compound  space group  case  functional  remark  result
LiScGeS₃  P2₁/m, monoclinic  -  HSE  -  calculated layer band gap 2.33 eV
InGa₂N₃  Cmc2₁, orthorhombic  nitrogen-site vacancy (V_N), at (0, 0.19, 0.59), Wyckoff 4a  HSE  further charges may be stable  transition level above valence band (+3/+1) 0.28 eV; transition level below conduction band (+3/+1) 1.88 eV; transition level above valence band (+1/0) 2.15 eV; transition level below conduction band (+1/0) 0.02 eV